Calculated properties

Task: estimate the PET-MAD (a learned potential) result for O* on the Pb(111)-supported Na monolayer with +3% applied strain.
Answer: Ead of O at 1/4 ML coverage -3.90 eV, differential O adsorption energy from 1/4 to 1/2 ML -2.79 eV, E_ads(O) from 1/2 to 1 ML -4.03 eV and vertical vibrational frequency of oxygen at a coverage of 1/4 monolayer 310 cm^-1